DFT results

1. alpha-Al2O3, tungsten interstitial (W_{i}), charge 0, atom: Al with 6 O at 1.82 to 2.21 Å and 1 W at 2.24 Å, 2.2 Å from the defect: r²SCAN ΔSCF (remark: such values missed their lab check, which had only other elements) core-level Al 2p binding-energy shift (relative to the perfect crystal) -1.17 eV, initial-state part of the Al 2p shift (relative to the perfect crystal) -0.43 eV, final-state (screening) part of the Al 2p shift (relative to the perfect crystal) -0.74 eV
2. Al2O3/In-terminated InP(001), Al atom (bonded to 4 O at 1.75 to 1.82 Å; 6.2 Å into the amorphous Al2O3 from the interface) in a stack: r²SCAN ΔSCF on HSE06 geometries (remark: atoms' shifts narrowly missed their lab check; one small model of the interface; the frozen core made Al's shifts 12% off in test molecules) core-level Al 2p binding-energy shift (relative to the mean line inside the amorphous Al2O3) 0.18 eV
3. a-Al2O3 on a-SiO2, Al atom (bonded to 4 O at 1.77 to 1.98 Å and 1 Si at 2.58 Å; 1.5 Å from the defect's centre; 0.2 Å into the amorphous Al2O3 from the interface) at an O vacancy (charge 0; 0.5 Å into the amorphous SiO2 from the interface) in a stack: r²SCAN ΔSCF on HSE06 geometries (remark: atoms' shifts narrowly missed their lab check; one small model of the interface; the frozen core made Al's shifts 12% off in test molecules) core-level Al 2p binding-energy shift (relative to the mean line inside the amorphous Al2O3 without the defect) -0.32 eV
4. Al2O3-on-GaN heterostructure with (0001) substrate orientation, Al atom (bonded to 4 O at 1.76 to 1.85 Å; 4.8 Å into the amorphous Al2O3 from the interface at the Ga face (0001) of GaN) in a stack: r²SCAN ΔSCF on HSE06 geometries (remark: atoms' shifts narrowly missed their lab check; one small model of the interface; the glass has partly ordered; the frozen core made Al's shifts 12% off in test molecules) core-level Al 2p binding-energy shift (relative to the mean line inside the amorphous Al2O3) 0.38 eV
5. amorphous Al2O3 on amorphous InGaZnO4, Al atom (bonded to 5 O at 1.74 to 1.98 Å; 2.2 Å from the defect's centre; 2.9 Å into the amorphous Al2O3 from the interface) at an O vacancy (charge +2; 5.1 Å into the amorphous Al2O3 from the interface) in a stack: PBEsol ΔSCF on HSE06 geometries (remark: atoms' shifts narrowly missed their lab check; one small model of the interface; includes a wider rearrangement of the stack; the frozen core made Al's shifts 12% off in test molecules) core-level Al 2p binding-energy shift (relative to the mean line inside the amorphous Al2O3 without the defect) 1.02 eV, initial-state part of the Al 2p shift (relative to the mean line inside the amorphous Al2O3 without the defect) 1.04 eV, final-state (screening) part of the Al 2p shift (relative to the mean line inside the amorphous Al2O3 without the defect) -0.02 eV
6. rutile SnO2, aluminum-vacancy pair (AlSn–VO), charge +1, atom: Al with 5 O at 1.77 to 1.92 Å, part of the defect: HSE06 ΔSCF on r²SCAN geometries (remark: such values missed their lab check, which had only other elements) core-level Al 2p binding-energy shift (relative to Al on Sn's site at charge -1) 0.63 eV
7. Al2O3/As-terminated In0.5Ga0.5As(001), Al atom (bonded to 4 O at 1.71 to 1.88 Å; 5.8 Å into the amorphous Al2O3 from the interface) in a stack: PBEsol ΔSCF on HSE06 geometries (remark: atoms' shifts narrowly missed their lab check; one small model of the interface; the alloy is an ordered stand-in; the frozen core made Al's shifts 12% off in test molecules) core-level Al 2p binding-energy shift (relative to the mean line inside the amorphous Al2O3) -0.31 eV, initial-state part of the Al 2p shift (relative to the mean line inside the amorphous Al2O3) -0.41 eV, final-state (screening) part of the Al 2p shift (relative to the mean line inside the amorphous Al2O3) 0.10 eV
8. wurtzite AlN (space group P6_3mc), aluminum–nitrogen divacancy (VAl–VN), charge 0, atom: Al with 3 N at 1.80 to 1.82 Å, 2.3 Å from the defect: PBEsol ΔSCF on r²SCAN geometries (remark: such values missed their lab check, which had only other elements; less sure, as charge may have moved towards the hole) core-level Al 2p binding-energy shift (relative to the perfect crystal) 0.95 eV
9. Al2O3 film on the Si(001) substrate, Al atom (bonded to 5 O at 1.76 to 1.97 Å; 1.9 Å from the defect's centre; 2.1 Å into the amorphous Al2O3 from the interface) at an O vacancy (charge 0; 0.2 Å into the amorphous Al2O3 from the interface) in a stack: PBEsol ΔSCF on HSE06 geometries (remark: atoms' shifts narrowly missed their lab check; one small model of the interface; includes a wider rearrangement of the stack; the frozen core made Al's shifts 12% off in test molecules) core-level Al 2p binding-energy shift (relative to the same atom without the defect) -0.09 eV, initial-state part of the Al 2p shift (relative to the same atom without the defect) -0.01 eV, final-state (screening) part of the Al 2p shift (relative to the same atom without the defect) -0.08 eV
10. a-Al2O3 on a-InGaZn4O7, Al atom (bonded to 4 O at 1.71 to 1.83 Å; 2.0 Å into the amorphous Al2O3 from the interface) in a stack: PBEsol ΔSCF on HSE06 geometries (remark: atoms' shifts narrowly missed their lab check; one small model of the interface; the frozen core made Al's shifts 12% off in test molecules) core-level Al 2p binding-energy shift (relative to the mean line inside the amorphous Al2O3) -0.29 eV, initial-state part of the Al 2p shift (relative to the mean line inside the amorphous Al2O3) -0.19 eV, final-state (screening) part of the Al 2p shift (relative to the mean line inside the amorphous Al2O3) -0.10 eV
11. amorphous Al2O3 on SnO(001), Al atom (bonded to 5 O at 1.82 to 1.95 Å; 2.9 Å into the amorphous Al2O3 from the interface) in a stack: r²SCAN ΔSCF on HSE06+D3(BJ) geometries (remark: atoms' shifts narrowly missed their lab check; one small model of the interface; the frozen core made Al's shifts 12% off in test molecules) core-level Al 2p binding-energy shift (relative to the mean line inside the amorphous Al2O3) 0.80 eV
12. 4H-SiC(0001) with an overlayer of Al2O3, Al atom (bonded to 4 O at 1.76 to 1.80 Å; 4.5 Å into the amorphous Al2O3 from the interface at the Si face (0001) of 4H-SiC) in a stack: HSE06 ΔSCF (remark: atoms' shifts narrowly missed their lab check; one small model of the interface; the frozen core made Al's shifts 12% off in test molecules) core-level Al 2p binding-energy shift (relative to the mean line inside the amorphous Al2O3) -0.06 eV
13. InGaZnO4 (space group P2/m), aluminum-lithium pair (AlZn–LiZn), Ga and Zn ordered in rows, charge 0, atom: Al with 5 O at 1.80 to 2.08 Å, part of the defect: HSE06 ΔSCF on r²SCAN geometries (remark: such values missed their lab check, which had only other elements) core-level Al 2p binding-energy shift (relative to Al on Ga's site at charge 0) 0.22 eV
14. pair of Pt(111) electrodes separated by amorphous Al2O3, Al atom (bonded to 3 O at 1.80 to 1.86 Å and 2 Pt at 2.45 to 2.83 Å; 2.2 Å into the amorphous Al2O3 from the electrode's outer plane) in a stack: PBEsol ΔSCF on r²SCAN geometries (remark: atoms' shifts narrowly missed their lab check; one small model of the interface; the shift's zero is unsure by a few tenths of an eV; the frozen core made Al's shifts 12% off in test molecules) core-level Al 2p binding-energy shift (relative to the mean line 3 to 5.5 Å from the metal in the amorphous Al2O3) -0.23 eV, initial-state part of the Al 2p shift (relative to the mean line 3 to 5.5 Å from the metal in the amorphous Al2O3) 0.43 eV, final-state (screening) part of the Al 2p shift (relative to the mean line 3 to 5.5 Å from the metal in the amorphous Al2O3) -0.66 eV
15. a-Al2O3 on a-In3GaZn2O8, Al atom (bonded to 4 O at 1.77 to 2.04 Å and 1 N at 2.00 Å; bonded to the added N; 0.3 Å into the amorphous In3GaZn2O8 from the interface) at an O vacancy with added NH (charge 0; 1.1 Å into the amorphous In3GaZn2O8 from the interface) in a stack: HSE06 ΔSCF (remark: atoms' shifts narrowly missed their lab check; one small model of the interface; the frozen core made Al's shifts 12% off in test molecules) core-level Al 2p binding-energy shift (relative to the same atom without the defect) -0.20 eV
16. a-Al2O3 on a-InGa3Zn2O8, Al atom (bonded to 5 O at 1.82 to 1.97 Å; 4.7 Å into the amorphous Al2O3 from the interface) in a stack: HSE06 ΔSCF (remark: atoms' shifts narrowly missed their lab check; one small model of the interface; the frozen core made Al's shifts 12% off in test molecules) core-level Al 2p binding-energy shift (relative to the mean line inside the amorphous Al2O3) -0.24 eV
17. amorphous Al2O3 between W(110) electrodes, Al atom (bonded to 3 O at 1.87 to 1.97 Å and 3 W at 2.62 to 3.05 Å; 2.2 Å into the amorphous Al2O3 from the electrode's outer plane) in a stack: r²SCAN ΔSCF (remark: atoms' shifts narrowly missed their lab check; one small model of the interface; the stack has a lower, rebuilt form; the shift's zero is unsure by a few tenths of an eV; the frozen core made Al's shifts 12% off in test molecules) core-level Al 2p binding-energy shift (relative to the mean line 3 to 5.5 Å from the metal in the amorphous Al2O3) -1.33 eV
18. diamond cubic Si (space group Fd-3m), Al on Si's site next to S on Si's site, charge +1, atom: Al with 3 Si at 2.41 to 2.42 Å and 1 S at 2.49 Å, part of the defect: HSE06 ΔSCF on r²SCAN geometries (remark: such values missed their lab check, which had only other elements; one k-point can split like atoms by about 0.3 eV) core-level Al 2p binding-energy shift (relative to Al on Si's site at charge -1) 1.65 eV
19. rhombohedral perovskite LaAlO3, silicon replacing aluminum (SiAl), charge +1, atom: Al with 6 O at 1.89 to 2.00 Å, 3.8 Å from the defect: r²SCAN ΔSCF (remark: such values missed their lab check, which had only other elements) core-level Al 2p binding-energy shift (relative to the perfect crystal) 0.26 eV, initial-state part of the Al 2p shift (relative to the perfect crystal) 0.25 eV, final-state (screening) part of the Al 2p shift (relative to the perfect crystal) 0.01 eV
20. amorphous Al2O3 on the (-201) surface of β-Ga2O3, Al atom (bonded to 3 O at 1.75 to 1.77 Å and 1 F at 1.83 Å; bonded to the added F; 0.5 Å into the amorphous Al2O3 from the interface) at an O vacancy with added F (charge +1; 0.9 Å into the amorphous Al2O3 from the interface) in a stack: HSE06 ΔSCF (remark: atoms' shifts narrowly missed their lab check; one small model of the interface; the glass has partly ordered; the frozen core made Al's shifts 12% off in test molecules) core-level Al 2p binding-energy shift (relative to the mean line inside the amorphous Al2O3 without the defect) 1.15 eV
21. beta-Ga2O3 (space group C2/m), Al on Ga's site next to interstitial Ga, charge +1, on the Ga site with 4 O at 1.84 to 1.87 Å, atom: Al with 4 O at 1.72 to 1.83 Å and 1 Ga at 2.60 Å, part of the defect: HSE06 ΔSCF on r²SCAN geometries (remark: such values missed their lab check, which had only other elements) core-level Al 2p binding-energy shift (relative to Al on Ga's site at charge 0) 0.04 eV
22. amorphous ZrO2 on amorphous Al2O3, Al atom (bonded to 5 O at 1.81 to 1.98 Å; 5.6 Å into the amorphous Al2O3 from the interface) in a stack: r²SCAN ΔSCF on HSE06 geometries (remark: atoms' shifts narrowly missed their lab check; one small model of the interface; the frozen core made Al's shifts 12% off in test molecules) core-level Al 2p binding-energy shift (relative to the mean line inside the amorphous Al2O3) -0.12 eV
23. HfZrO4 (space group Pc), Al on Zr's site next to a vacancy of O, polar orthorhombic phase, Hf and Zr in alternate (001) planes, charge -1, on the O site with 2 Hf at 2.12 to 2.24 Å and 2 Zr at 2.15 to 2.26 Å, atom: Al with 6 O at 1.90 to 2.13 Å, part of the defect: HSE06 ΔSCF on r²SCAN geometries (remark: such values missed their lab check, which had only other elements) core-level Al 2p binding-energy shift (relative to Al on Hf's site at charge -1) -0.26 eV
24. beta-Si3N4, aluminum-carbon pair (AlSi–CN), charge 0, on the N site with 3 Si at 1.73 Å, atom: Al with 3 N at 1.82 Å and 1 C at 1.98 Å, part of the defect: r²SCAN ΔSCF (remark: such values missed their lab check, which had only other elements) core-level Al 2p binding-energy shift (relative to Al on Si's site at charge -1) 0.31 eV, initial-state part of the Al 2p shift (relative to Al on Si's site at charge -1) 0.43 eV, final-state (screening) part of the Al 2p shift (relative to Al on Si's site at charge -1) -0.12 eV
25. non-crystalline Al2O3 on top of a single WSe2 monolayer, Al atom (bonded to 4 O at 1.69 to 1.78 Å; 6.1 Å into the amorphous Al2O3 from the interface) in a stack: PBEsol ΔSCF on HSE06+D3(BJ) geometries (remark: atoms' shifts narrowly missed their lab check; one small model of the interface; the frozen core made Al's shifts 12% off in test molecules) core-level Al 2p binding-energy shift (relative to the mean line inside the amorphous Al2O3) -0.17 eV, initial-state part of the Al 2p shift (relative to the mean line inside the amorphous Al2O3) -0.29 eV, final-state (screening) part of the Al 2p shift (relative to the mean line inside the amorphous Al2O3) 0.12 eV
26. amorphous Al2O3 on the (11-20) surface of ZnO, Al atom (bonded to 4 O at 1.77 to 1.79 Å; 0.8 Å into the amorphous Al2O3 from the interface) in a stack: HSE06 ΔSCF (remark: atoms' shifts narrowly missed their lab check; one small model of the interface; the frozen core made Al's shifts 12% off in test molecules) core-level Al 2p binding-energy shift (relative to the mean line inside the amorphous Al2O3) -0.08 eV
27. orthorhombic Hf0.5Zr0.5O2(100) film on an amorphous Al2O3 substrate, Al atom (bonded to 5 O at 1.81 to 1.98 Å; 2.3 Å into the amorphous Al2O3 from the interface) in a stack: HSE06 ΔSCF (remark: atoms' shifts narrowly missed their lab check; one small model of the interface; the alloy is an ordered stand-in; the frozen core made Al's shifts 12% off in test molecules) core-level Al 2p binding-energy shift (relative to the mean line inside the amorphous Al2O3) 0.58 eV
28. Al0.25Ga0.75N with Si3N4 films on its polar faces, Al atom (bonded to 4 N at 1.85 to 1.92 Å; 0.8 Å into the Al0.25Ga0.75N from the interface at the metal face (0001) of Al0.25Ga0.75N) in a stack: r²SCAN ΔSCF on HSE06 geometries (remark: atoms' shifts narrowly missed their lab check; one small model of the interface; the frozen core made Al's shifts 12% off in test molecules) core-level Al 2p binding-energy shift (relative to the mean line inside the Al0.25Ga0.75N) -0.09 eV
29. a-HfO2 on a-Al2O3, Al atom (bonded to 5 O at 1.82 to 1.97 Å; 1.6 Å from the defect's centre; 0.1 Å into the amorphous HfO2 from the interface) at an O vacancy (charge +1; spin moment 1 μB; 1.7 Å into the amorphous HfO2 from the interface) in a stack: r²SCAN ΔSCF on HSE06 geometries (remark: atoms' shifts narrowly missed their lab check; one small model of the interface; the mean of any spin-split line; includes a wider rearrangement of the stack; the carrier is trapped on other atoms nearby; the frozen core made Al's shifts 12% off in test molecules) core-level Al 2p binding-energy shift (relative to the same atom without the defect) -0.09 eV
30. Al2O3/SiO2 gate stack on Si(001), Al atom (bonded to 4 O at 1.74 to 1.79 Å; 4.3 Å into the amorphous Al2O3 from the SiO2/Al2O3 interface nearest the channel's upper face) in a stack: r²SCAN ΔSCF on HSE06 geometries (remark: atoms' shifts narrowly missed their lab check; one small model of the interface; a final state kept from drawing electrons into an empty level; the frozen core made Al's shifts 12% off in test molecules) core-level Al 2p binding-energy shift (relative to the mean line inside the amorphous Al2O3) -0.08 eV
31. alpha-quartz SiO2 (space group P3_221), aluminum-germanium pair (AlSi–GeSi), charge -1, atom: Al with 4 O at 1.73 to 1.74 Å, part of the defect: PBEsol ΔSCF on r²SCAN geometries (remark: such values missed their lab check, which had only other elements) core-level Al 2p binding-energy shift (relative to Al on Si's site at charge -1) 0.01 eV
32. wurtzite ZnO (space group P63mc), Al on Zn's site next to Sn on Zn's site, charge +1, atom: Al with 4 O at 1.76 to 1.80 Å, part of the defect: PBEsol ΔSCF on r²SCAN geometries (remark: such values missed their lab check, which had only other elements) core-level Al 2p binding-energy shift (relative to Al on Zn's site at charge +1) -0.17 eV